Calculated properties

Task: estimate the GGA-PBE result for CGe2N4O2Si (space group #1) (remark: doubtful: it includes the strain energy of another functional's geometry).
Answer: ΔH_mix relative to GeSiN2O (Cc) and GeCN2O (Cc) 19.51 meV/atom